Relaxed structures from a DFT study of interstitial O near the interface of SiO2 on the polar faces of 4H-SiC

They can include metastable forms and reference structures, such as a clean host or a free molecule. Learned potentials proposed many of the starting structures, and made any amorphous part.

A periodic cell (C91H8O64Si120, charge -2), relaxed in r2SCAN:
283
Lattice="11.0972 0 0 -0.4268 11.089 0 -0.8096 0.6209 25.9901" pbc="T T T"
C 4.061 4.634 0.494
C 4.93 1.633 0.63
C 3.172 7.623 0.611
C 10.849 0.108 0.746
C 7.959 1.038 0.716
C 1.884 2.38 0.74
C 0.972 5.3 0.713
C 6.159 6.861 0.683
C 8.276 9.023 0.685
C 2.316 10.558 0.74
C 10.012 3.05 0.765
C 7.033 3.889 0.758
C 9.182 6.063 0.803
C 0.181 8.285 0.783
C 5.303 9.813 0.767
Si 3.623 2.895 1.231
Si 2.753 5.853 1.167
Si 6.598 2.173 1.334
Si 5.74 5.129 1.288
Si 7.854 7.318 1.348
Si 4.879 8.083 1.327
Si 1.893 8.814 1.331
Si 7.033 10.317 1.264
Si 1.459 0.66 1.372
Si 0.604 3.578 1.372
Si 8.736 4.315 1.385
Si -0.226 6.582 1.428
Si 9.982 9.495 1.369
Si 4.033 11.04 1.355
Si 9.629 1.362 1.484
C 3.618 2.898 3.146
C 2.749 5.844 3.107
C 1.465 0.666 3.241
C 6.596 2.148 3.208
C 0.614 3.61 3.236
C 8.734 4.353 3.25
C 5.73 5.111 3.177
C 7.874 7.316 3.223
C 4.879 8.066 3.2
C 1.903 8.8 3.206
C 9.997 9.517 3.24
C 7.036 10.307 3.174
C 4.034 11.032 3.224
C 9.597 1.385 3.31
C -0.224 6.569 3.275
Si 6.175 0.429 3.85
Si 5.314 3.384 3.831
Si 2.333 4.128 3.811
Si 4.447 6.336 3.822
Si 6.59 8.568 3.836
Si 3.183 1.175 3.859
Si 0.204 1.899 3.909
Si 8.295 2.629 3.889
Si 10.444 4.841 3.893
Si 7.438 5.591 3.854
Si 1.495 7.072 3.851
Si 9.581 7.801 3.888
Si 3.603 9.298 3.855
Si 0.618 10.018 3.869
Si 8.727 10.749 3.895
C 6.183 0.417 5.723
C 3.183 1.171 5.749
C 5.324 3.382 5.709
C 2.329 4.136 5.7
C 7.443 5.595 5.738
C 4.453 6.336 5.72
C 1.49 7.077 5.738
C 6.589 8.563 5.73
C 3.604 9.287 5.728
C 0.617 10.015 5.742
C 0.187 1.907 5.764
C 8.291 2.631 5.761
C 10.441 4.848 5.764
C 9.582 7.804 5.763
C 8.728 10.753 5.77
Si 1.453 0.661 6.384
Si 9.576 1.4 6.393
Si 6.576 2.134 6.393
Si 3.615 2.92 6.362
Si 0.642 3.623 6.399
Si 8.728 4.357 6.382
Si 5.731 5.103 6.364
Si 2.755 5.844 6.386
Si -0.215 6.576 6.38
Si 7.865 7.324 6.368
Si 4.879 8.061 6.375
Si 1.908 8.806 6.408
Si 10.015 9.528 6.402
Si 7.017 10.28 6.399
Si 4.054 11.005 6.37
C 1.341 0.633 8.197
C 3.642 3.026 8.178
C 5.747 5.12 8.245
C 7.864 7.328 8.241
C 4.133 10.925 8.189
C 9.546 1.398 8.262
C 6.555 2.122 8.265
C 0.655 3.617 8.267
C 8.728 4.355 8.255
C 2.75 5.872 8.281
C -0.212 6.583 8.253
C 4.894 8.037 8.267
C 1.911 8.827 8.287
C 10.001 9.515 8.283
C 7.039 10.271 8.288
Si 6.982 3.836 8.844
Si 9.165 6.109 8.832
Si 7.846 0.93 8.916
Si 1.998 2.318 8.944
Si 10.056 3.106 8.855
Si 4.037 4.643 8.891
Si 1.052 5.329 8.912
Si 6.17 6.821 8.89
Si 3.172 7.593 8.917
Si 0.218 8.312 8.904
Si 8.304 9.038 8.905
Si 5.33 9.761 8.896
Si 2.359 10.654 8.944
Si -0.698 11.259 8.886
Si 4.759 1.622 8.952
O 3.183 1.175 9.454
C 10.039 3.103 10.727
C 6.987 3.85 10.705
C 9.156 6.118 10.687
C 7.883 0.923 10.84
C 4.035 4.61 10.823
C 1.041 5.352 10.835
C 6.164 6.826 10.795
C 3.188 7.557 10.837
C 0.185 8.29 10.806
C 8.295 9.043 10.807
C 5.311 9.778 10.824
C -0.672 11.273 10.801
C 1.852 2.459 10.912
C 2.305 10.45 10.881
C 4.946 1.667 10.952
Si 8.725 4.355 11.119
Si 1.477 0.676 11.427
Si 5.762 5.086 11.394
Si -0.264 6.566 11.403
Si 7.877 7.3 11.394
Si 10.015 9.547 11.401
Si 7.014 10.28 11.439
Si 9.592 1.424 11.45
Si 6.628 2.168 11.493
Si 3.597 2.892 11.511
Si 0.58 3.643 11.498
Si 2.761 5.834 11.456
Si 4.895 8.06 11.461
Si 1.886 8.769 11.463
Si 4.014 10.999 11.49
C 8.735 4.341 12.851
C 1.467 0.673 13.305
C 5.808 5.077 13.29
C -0.295 6.536 13.318
C 7.894 7.273 13.301
C 1.865 8.77 13.349
C 10.011 9.56 13.284
C 7.017 10.278 13.342
C 6.638 2.18 13.44
C 2.776 5.85 13.38
C 4.912 8.05 13.423
C 4.019 10.971 13.435
C 9.583 1.456 13.452
C 3.582 2.92 13.501
C 0.546 3.641 13.467
Si 7.627 5.441 13.815
Si 8.358 2.884 13.914
Si 10.184 4.804 13.885
Si 4.544 6.295 13.933
Si 1.41 7.053 13.93
Si 9.59 7.818 13.859
Si 0.613 10.039 13.913
Si 8.725 10.782 13.938
Si 6.167 0.425 13.98
Si 3.161 1.143 13.981
Si 0.22 1.877 14.017
Si 5.346 3.408 13.986
Si 6.653 8.527 13.971
Si 3.551 9.212 14.049
Si 2.247 4.188 14.064
C 8.71 4.427 15.178
H 1.243 7.084 15.38
O 9.531 7.95 15.5
O 6.062 0.407 15.609
O 2.957 1.023 15.624
O 5.509 3.626 15.63
O 4.774 6.165 15.579
O 6.978 8.567 15.617
O 0.661 10.204 15.573
O 8.725 10.527 15.582
O 0.418 1.659 15.694
O 2.017 4.473 15.697
O 3.334 8.941 15.684
Si 8.477 9.014 16.135
Si 1.528 0.544 16.235
H 8.686 4.477 16.263
Si 5.185 4.92 16.538
H 10.4 1.726 17.091
Si 2.409 5.132 17.121
O 2.442 6.749 17.149
Si 3.083 8.242 17.13
Si 6.218 0.746 17.155
O 7.441 1.788 17.33
O 3.893 4.582 17.461
O 6.277 5.291 17.676
O 8.741 8.967 17.712
O 4.884 1.461 17.761
O 4.545 8.171 17.814
O 1.227 11.51 17.846
O 6.074 10.417 17.911
O 10.015 1.537 17.963
O 2.105 9.106 18.1
Si 8.604 2.155 18.385
O 1.504 4.577 18.35
O 8.72 3.777 18.533
O 8.948 6.488 18.711
Si 5.574 9.067 18.658
Si 8.388 7.996 18.944
Si 1.483 10.333 18.95
O 6.777 8.071 19.078
Si 4.563 2.217 19.158
O 3 2.598 19.31
Si 5.882 5.042 19.264
O 5.495 3.484 19.439
Si 8.7 5.082 19.491
Si 1.887 3.702 19.668
O 0.067 10.021 19.658
O 8.156 1.456 19.78
H 4.836 5.934 19.754
O 4.839 9.542 20.006
O 0.531 2.995 20.213
O 7.228 5.235 20.151
O 2.5 10.681 20.19
O 4.979 1.159 20.301
O 9.05 8.593 20.281
O 9.805 4.875 20.647
Si 4.055 10.766 20.686
Si 10.092 9.699 20.82
O 2.436 4.653 20.894
Si 8.665 1.172 21.279
Si -0.517 3.608 21.3
O 9.253 10.994 21.311
O 9.517 2.483 21.726
O 1.044 6.702 21.748
O -0.232 9.033 22.078
O 7.347 0.936 22.209
Si 1.649 5.257 22.183
O 4.517 10.673 22.236
O 0.407 4.226 22.503
Si 0.19 7.641 22.758
Si 5.622 11.532 23.074
O 9.957 6.801 23.193
O 2.528 5.529 23.511
O 5.221 1.588 23.822
O 1.143 7.916 24.039
O 8.839 4.457 24.078
O 4.086 3.703 24.203
O 2.623 1.575 24.344
O 9.77 2.032 24.303
O 5.077 5.991 24.294
O 3.936 8.181 24.251
O 6.671 8.253 24.257
O 2.381 10.112 24.314
O 8.705 10.379 24.314
O 6.162 10.658 24.303
O -0.002 11.238 24.315
Si 9.585 5.877 24.465
Si 3.676 5.18 24.611
Si 4.068 2.21 24.746
Si 5.321 7.514 24.813
Si 2.443 8.56 24.762
Si 7.316 9.671 24.832
Si 1.497 11.316 24.895
Si 9.633 11.626 24.881
Si 8.801 3.121 25.036
O 7.449 2.138 25.302
O -0.095 5.676 25.267
O 8.533 6.755 25.339
H 0.995 3.011 25.635
H 6.26 4.502 25.654
H -0.654 8.858 25.678
H 4.459 10.444 25.665

A periodic cell (C91H8O64Si120), relaxed in r2SCAN:
283
Lattice="11.0972 0 0 -0.4268 11.089 0 -0.8096 0.6209 25.9901" pbc="T T T"
C 4.063 4.635 0.48
C 4.929 1.633 0.616
C 3.173 7.624 0.599
C 10.849 0.103 0.733
C 7.962 1.033 0.704
C 1.883 2.378 0.724
C 7.034 3.886 0.744
C 0.971 5.298 0.701
C 6.162 6.86 0.669
C 8.28 9.018 0.677
C 2.316 10.555 0.724
C 10.01 3.046 0.755
C 9.184 6.062 0.791
C 0.182 8.282 0.776
C 5.305 9.81 0.752
Si 2.754 5.854 1.139
Si 3.623 2.896 1.2
Si 7.036 10.313 1.239
Si 1.456 0.656 1.344
Si 6.597 2.17 1.309
Si 0.601 3.573 1.349
Si 5.741 5.129 1.263
Si 7.855 7.316 1.33
Si 4.881 8.079 1.303
Si 1.894 8.813 1.312
Si 4.034 11.036 1.324
Si 8.737 4.314 1.361
Si -0.225 6.58 1.412
Si 9.984 9.493 1.354
Si 9.634 1.357 1.463
C 3.616 2.898 3.124
C 2.75 5.848 3.09
C 1.465 0.663 3.224
C 6.6 2.146 3.195
C 0.61 3.604 3.225
C 8.736 4.356 3.233
C 5.732 5.112 3.161
C 7.877 7.314 3.215
C 4.883 8.063 3.187
C 1.902 8.801 3.2
C 10.002 9.516 3.238
C 7.039 10.303 3.16
C 4.036 11.027 3.201
C 9.607 1.38 3.299
C -0.222 6.568 3.268
Si 6.176 0.421 3.815
Si 3.181 1.17 3.806
Si 8.31 2.63 3.849
Si 5.315 3.387 3.793
Si 2.327 4.135 3.768
Si 7.439 5.59 3.834
Si 4.45 6.335 3.798
Si 1.496 7.071 3.829
Si 6.593 8.566 3.815
Si 3.606 9.292 3.823
Si 0.213 1.891 3.893
Si 10.444 4.84 3.87
Si 9.583 7.8 3.872
Si 0.621 10.023 3.857
Si 8.729 10.746 3.876
C 6.178 0.409 5.704
C 3.184 1.166 5.7
C 8.321 2.633 5.723
C 5.319 3.381 5.685
C 2.317 4.149 5.66
C 7.443 5.591 5.731
C 4.456 6.335 5.71
C 1.492 7.074 5.731
C 6.592 8.56 5.721
C 3.605 9.277 5.71
C 0.207 1.894 5.775
C 10.44 4.849 5.754
C 9.586 7.805 5.758
C 0.625 10.029 5.758
C 8.728 10.752 5.762
Si 6.616 2.141 6.292
Si 3.581 2.923 6.26
Si 5.73 5.1 6.346
Si 4.035 10.993 6.3
Si 1.491 0.668 6.386
Si 9.587 1.393 6.373
Si 0.64 3.63 6.363
Si 8.729 4.358 6.362
Si 2.76 5.843 6.363
Si -0.216 6.576 6.364
Si 7.866 7.323 6.356
Si 4.887 8.058 6.356
Si 1.91 8.795 6.376
Si 10.014 9.53 6.39
Si 7.018 10.275 6.379
C 3.571 2.929 8.097
C 6.617 2.126 8.163
C 8.729 4.349 8.247
C 5.728 5.097 8.243
C -0.211 6.581 8.244
C 7.864 7.328 8.237
C 4.041 10.985 8.181
C 1.496 0.673 8.289
C 9.582 1.39 8.254
C 0.65 3.627 8.251
C 2.763 5.836 8.272
C 4.89 8.06 8.261
C 1.917 8.801 8.275
C 10.017 9.537 8.278
C 7.018 10.279 8.282
Si 4.869 1.665 8.524
Si 6.987 3.837 8.841
Si 9.163 6.107 8.831
Si 7.871 0.919 8.909
Si 1.944 2.41 8.911
Si 10.047 3.106 8.852
Si 4.029 4.578 8.903
Si 1.057 5.344 8.91
Si 6.164 6.821 8.892
Si 3.192 7.559 8.916
Si 0.206 8.303 8.9
Si 8.301 9.044 8.904
Si 5.309 9.789 8.912
Si 2.357 10.532 8.911
Si -0.651 11.269 8.91
O 4.551 1.932 10.053
C 10.061 3.093 10.72
C 6.978 3.813 10.71
C 9.162 6.109 10.685
C 7.878 0.927 10.842
C 1.054 5.342 10.826
C 6.167 6.814 10.796
C 3.196 7.558 10.83
C 0.202 8.298 10.795
C 8.3 9.044 10.804
C 5.306 9.787 10.838
C 2.363 10.533 10.82
C -0.649 11.275 10.808
C 1.94 2.419 10.858
C 4.033 4.579 10.851
Si 8.733 4.342 11.126
Si 1.498 0.683 11.428
C 4.903 1.634 11.379
Si 5.766 5.071 11.413
Si -0.253 6.561 11.407
Si 7.884 7.293 11.399
Si 1.907 8.799 11.433
Si 10.022 9.544 11.407
Si 9.602 1.424 11.465
Si 0.615 3.622 11.474
Si 2.765 5.834 11.475
Si 4.904 8.048 11.476
Si 7.023 10.278 11.455
Si 6.676 2.168 11.617
Si 4.024 10.93 11.64
Si 3.575 2.932 11.699
C 8.739 4.326 12.856
C 1.496 0.68 13.296
C 5.816 5.069 13.307
C -0.282 6.538 13.311
C 7.904 7.268 13.299
C 1.883 8.797 13.315
C 10.022 9.559 13.28
C 0.565 3.631 13.434
C 2.777 5.858 13.39
C 4.919 8.045 13.428
C 7.025 10.274 13.35
C 9.598 1.45 13.453
C 6.665 2.176 13.531
C 4.02 10.938 13.532
C 3.553 2.959 13.638
Si 7.644 5.437 13.826
Si 10.204 4.802 13.871
Si 1.42 7.077 13.92
Si 9.598 7.816 13.867
Si 0.622 10.045 13.91
Si 6.186 0.404 14.049
Si 0.235 1.875 14.015
Si 8.39 2.885 13.963
Si 4.549 6.292 13.953
Si 6.663 8.517 13.982
Si 8.738 10.774 13.952
Si 3.165 1.144 14.051
Si 5.359 3.42 14.063
Si 2.22 4.217 14.129
Si 3.553 9.189 14.099
C 8.758 4.435 15.185
H 1.258 7.155 15.367
O 9.536 7.946 15.5
O 4.763 6.17 15.59
O 6.984 8.556 15.617
O 0.654 10.207 15.561
O 8.733 10.514 15.586
O 2.947 1 15.675
O 0.426 1.661 15.68
O 5.558 3.659 15.685
O 1.894 4.538 15.724
O 3.303 8.896 15.702
O 5.644 11.454 15.661
Si 8.48 9.003 16.155
Si 1.505 0.535 16.267
H 8.753 4.497 16.27
Si 5.161 4.944 16.586
H 10.403 1.793 17.116
Si 6.224 0.732 17.208
Si 2.352 5.143 17.16
O 2.403 6.756 17.185
Si 3.066 8.237 17.174
O 7.448 1.777 17.336
O 3.837 4.567 17.435
O 6.226 5.337 17.731
O 8.727 8.953 17.727
O 4.885 1.456 17.782
O 4.538 8.167 17.826
O 1.183 11.508 17.869
O 10.018 1.564 17.974
O 6.078 10.406 17.959
O 2.098 9.127 18.118
Si 8.599 2.166 18.401
O 1.467 4.569 18.386
O 8.691 3.789 18.533
O 8.929 6.486 18.728
Si 5.557 9.056 18.696
Si 8.37 7.991 18.972
Si 1.459 10.338 18.982
O 6.76 8.062 19.109
Si 4.55 2.213 19.18
O 2.984 2.588 19.309
Si 5.863 5.05 19.323
O 5.474 3.488 19.447
Si 8.687 5.082 19.511
Si 1.87 3.682 19.694
O 0.04 10.012 19.666
O 8.153 1.457 19.787
H 4.81 5.925 19.83
O 4.794 9.53 20.025
O 0.522 2.97 20.245
O 7.222 5.229 20.188
O 2.471 10.694 20.218
O 4.965 1.154 20.321
O 9.029 8.596 20.304
O 9.806 4.869 20.65
Si 4.029 10.764 20.708
Si 10.074 9.701 20.838
O 2.43 4.636 20.91
Si 8.656 1.175 21.29
Si -0.528 3.604 21.319
O 9.247 11.001 21.33
O 9.493 2.491 21.745
O 1.043 6.705 21.744
O -0.237 9.039 22.09
O 7.337 0.93 22.213
Si 1.638 5.257 22.187
O 4.501 10.666 22.255
O 0.394 4.233 22.519
Si 0.187 7.642 22.751
Si 5.616 11.525 23.076
O 9.954 6.8 23.184
O 2.52 5.54 23.513
O 5.227 1.586 23.829
O 1.135 7.913 24.041
O 8.827 4.459 24.074
O 4.081 3.703 24.19
O 3.937 8.175 24.243
O 6.678 8.247 24.245
O 2.618 1.577 24.334
O 9.776 2.032 24.298
O 5.084 5.985 24.287
O 2.387 10.11 24.303
O 8.707 10.373 24.305
O 6.159 10.655 24.311
O -0.002 11.229 24.302
Si 9.583 5.876 24.45
Si 3.677 5.182 24.59
Si 4.063 2.21 24.727
Si 2.443 8.557 24.743
Si 5.325 7.51 24.792
Si 7.319 9.665 24.815
Si 1.497 11.312 24.872
Si 9.633 11.621 24.86
Si 8.799 3.119 25.018
O 7.453 2.13 25.295
O -0.1 5.663 25.261
O 8.542 6.764 25.332
H 0.989 3.01 25.619
H 6.26 4.501 25.639
H 4.465 10.436 25.65
H -0.653 8.855 25.671

A periodic cell (C91H8O64Si120), relaxed in r2SCAN:
283
Lattice="11.0972 0 0 -0.4268 11.089 0 -0.8096 0.6209 25.9901" pbc="T T T"
C 4.063 4.634 0.479
C 4.928 1.633 0.615
C 3.173 7.621 0.598
C 10.85 0.102 0.732
C 7.963 1.034 0.703
C 1.884 2.378 0.725
C 7.036 3.886 0.743
C 0.972 5.297 0.703
C 6.164 6.858 0.666
C 8.28 9.017 0.674
C 5.305 9.81 0.749
C 2.316 10.554 0.722
C 10.013 3.046 0.757
C 9.184 6.061 0.79
C 0.18 8.281 0.772
Si 2.755 5.852 1.141
Si 3.623 2.897 1.2
Si 7.037 10.312 1.236
Si 1.457 0.655 1.343
Si 6.598 2.171 1.308
Si 5.742 5.128 1.262
Si 7.856 7.315 1.329
Si 4.883 8.078 1.298
Si 1.892 8.812 1.306
Si 4.033 11.037 1.322
Si 0.603 3.573 1.354
Si 8.739 4.314 1.361
Si -0.225 6.58 1.412
Si 9.984 9.492 1.352
Si 9.635 1.357 1.463
C 3.618 2.899 3.124
C 2.751 5.844 3.095
C 1.465 0.663 3.223
C 6.6 2.149 3.194
C 0.615 3.604 3.232
C 8.738 4.357 3.233
C 5.733 5.111 3.162
C 7.878 7.315 3.213
C 4.885 8.061 3.179
C 1.898 8.798 3.193
C 10.002 9.516 3.236
C 7.04 10.303 3.156
C 4.035 11.027 3.199
C 9.607 1.38 3.298
C -0.222 6.568 3.267
Si 6.179 0.422 3.809
Si 3.181 1.175 3.805
Si 8.311 2.631 3.848
Si 5.314 3.387 3.795
Si 2.334 4.13 3.78
Si 7.44 5.591 3.833
Si 4.451 6.335 3.797
Si 1.496 7.069 3.828
Si 6.593 8.567 3.812
Si 3.604 9.285 3.809
Si 0.213 1.891 3.895
Si 10.446 4.841 3.871
Si 9.583 7.801 3.871
Si 0.621 10.023 3.854
Si 8.728 10.746 3.875
C 6.178 0.412 5.694
C 3.182 1.171 5.699
C 8.322 2.636 5.722
C 5.318 3.383 5.692
C 2.329 4.139 5.683
C 7.445 5.594 5.73
C 4.457 6.335 5.708
C 1.492 7.071 5.73
C 6.591 8.564 5.718
C 3.601 9.264 5.685
C 0.206 1.894 5.776
C 10.444 4.849 5.755
C 9.586 7.807 5.757
C 0.625 10.029 5.756
C 8.726 10.754 5.761
Si 6.617 2.144 6.288
Si 3.596 2.913 6.295
Si 5.733 5.106 6.345
Si 4.029 10.978 6.263
Si 1.491 0.668 6.386
Si 9.585 1.394 6.373
Si 0.641 3.628 6.367
Si 8.732 4.36 6.36
Si 2.763 5.844 6.365
Si -0.215 6.577 6.363
Si 7.866 7.327 6.355
Si 4.885 8.06 6.351
Si 1.91 8.793 6.371
Si 10.014 9.533 6.389
Si 7.014 10.28 6.377
C 4.023 10.961 8.101
C 6.614 2.144 8.158
C 3.602 2.915 8.176
C 8.732 4.356 8.245
C 5.731 5.111 8.241
C -0.211 6.584 8.244
C 7.863 7.337 8.236
C 1.494 0.675 8.289
C 9.577 1.396 8.254
C 0.655 3.627 8.254
C 2.764 5.839 8.273
C 4.887 8.066 8.258
C 1.913 8.8 8.271
C 10.014 9.542 8.277
C 7.009 10.29 8.282
Si 4.882 1.63 8.522
Si 6.99 3.85 8.836
Si 9.163 6.116 8.829
Si 7.861 0.931 8.911
Si 1.939 2.404 8.919
Si 10.047 3.11 8.851
Si 4.039 4.598 8.909
Si 1.057 5.348 8.909
Si 6.163 6.835 8.89
Si 3.19 7.567 8.915
Si 0.204 8.307 8.9
Si 8.295 9.056 8.904
Si 5.29 9.805 8.905
Si 2.363 10.532 8.902
Si -0.655 11.274 8.91
O 4.755 1.265 10.057
C 10.06 3.1 10.719
C 6.981 3.832 10.705
C 9.161 6.121 10.684
C 7.863 0.943 10.844
C 1.943 2.419 10.849
C 4.037 4.6 10.841
C 1.053 5.348 10.824
C 6.164 6.833 10.796
C 3.193 7.569 10.83
C 0.198 8.305 10.795
C 8.293 9.057 10.804
C 5.291 9.807 10.847
C 2.359 10.534 10.827
C -0.656 11.285 10.808
Si 8.735 4.354 11.123
Si 1.496 0.681 11.428
C 4.893 1.681 11.391
Si 5.77 5.09 11.411
Si -0.255 6.569 11.405
Si 7.881 7.307 11.398
Si 1.903 8.807 11.438
Si 10.017 9.552 11.407
Si 9.593 1.432 11.466
Si 0.615 3.627 11.468
Si 2.763 5.848 11.469
Si 4.897 8.067 11.482
Si 7.009 10.291 11.455
Si 6.67 2.195 11.62
Si 3.567 2.961 11.675
Si 4.016 10.961 11.665
C 8.738 4.332 12.853
C 1.494 0.683 13.295
C 5.818 5.076 13.306
C -0.284 6.542 13.309
C 7.903 7.275 13.298
C 1.878 8.794 13.321
C 10.02 9.565 13.28
C 0.568 3.631 13.429
C 2.779 5.858 13.384
C 4.915 8.047 13.434
C 7.02 10.281 13.351
C 9.594 1.455 13.452
C 6.663 2.185 13.533
C 3.567 2.951 13.608
C 4.009 10.923 13.56
Si 7.646 5.444 13.824
Si 10.204 4.806 13.866
Si 1.417 7.075 13.919
Si 9.597 7.822 13.866
Si 0.621 10.048 13.912
Si 0.232 1.877 14.013
Si 8.388 2.892 13.962
Si 4.549 6.296 13.954
Si 6.659 8.524 13.983
Si 8.733 10.78 13.952
Si 6.178 0.407 14.051
Si 3.164 1.141 14.05
Si 5.363 3.427 14.059
Si 2.227 4.214 14.115
Si 3.547 9.185 14.113
C 8.76 4.441 15.183
H 1.259 7.137 15.368
O 9.536 7.951 15.5
O 4.757 6.169 15.592
O 6.982 8.56 15.618
O 0.659 10.215 15.562
O 8.732 10.518 15.586
O 6.081 0.374 15.664
O 2.937 1.031 15.676
O 0.415 1.664 15.679
O 5.544 3.66 15.682
O 1.92 4.522 15.715
O 3.291 8.88 15.713
Si 8.479 9.007 16.155
Si 1.502 0.545 16.268
H 8.757 4.503 16.268
Si 5.158 4.945 16.588
H 10.396 1.79 17.111
Si 6.223 0.734 17.212
Si 2.353 5.132 17.159
O 2.392 6.745 17.192
Si 3.055 8.226 17.185
O 7.446 1.779 17.345
O 3.841 4.569 17.447
O 6.229 5.333 17.729
O 8.725 8.956 17.727
O 4.883 1.458 17.783
O 4.528 8.16 17.838
O 1.185 11.508 17.869
O 10.018 1.565 17.974
O 6.068 10.403 17.96
O 2.087 9.119 18.126
Si 8.6 2.169 18.405
O 1.461 4.55 18.375
O 8.695 3.792 18.534
O 8.931 6.491 18.731
Si 5.552 9.053 18.699
Si 8.368 7.994 18.973
Si 1.456 10.339 18.983
O 6.758 8.061 19.107
Si 4.55 2.212 19.182
O 2.985 2.585 19.315
Si 5.864 5.049 19.323
O 5.475 3.488 19.45
Si 8.689 5.084 19.512
Si 1.867 3.677 19.692
O 0.037 10.021 19.669
O 8.156 1.46 19.792
H 4.813 5.926 19.828
O 4.794 9.527 20.031
O 0.52 2.966 20.248
O 7.223 5.23 20.188
O 2.471 10.695 20.218
O 4.968 1.151 20.32
O 9.024 8.603 20.305
O 9.809 4.872 20.65
Si 4.029 10.764 20.71
Si 10.071 9.705 20.841
O 2.425 4.64 20.901
Si 8.656 1.178 21.295
Si -0.528 3.605 21.322
O 9.247 11.005 21.337
O 1.042 6.707 21.74
O 9.491 2.496 21.75
O -0.239 9.04 22.09
O 7.336 0.932 22.215
Si 1.639 5.26 22.182
O 4.498 10.669 22.258
O 0.396 4.236 22.519
Si 0.186 7.642 22.75
Si 5.615 11.527 23.077
O 9.955 6.799 23.184
O 2.523 5.543 23.506
O 5.229 1.588 23.832
O 1.135 7.912 24.04
O 8.83 4.459 24.076
O 4.075 3.703 24.188
O 3.937 8.173 24.241
O 6.679 8.246 24.242
O 2.618 1.574 24.332
O 9.78 2.033 24.299
O 5.086 5.983 24.284
O 2.388 10.108 24.303
O 8.706 10.374 24.303
O 6.159 10.654 24.311
O -0.002 11.227 24.301
Si 9.585 5.876 24.45
Si 3.677 5.183 24.587
Si 4.062 2.211 24.727
Si 2.443 8.554 24.741
Si 5.327 7.508 24.789
Si 7.319 9.664 24.813
Si 1.498 11.31 24.87
Si 9.634 11.62 24.859
Si 8.803 3.119 25.02
O 7.456 2.131 25.295
O -0.099 5.663 25.263
O 8.543 6.764 25.331
H 0.989 3.012 25.62
H 6.262 4.502 25.638
H 4.464 10.438 25.647
H -0.659 8.852 25.667
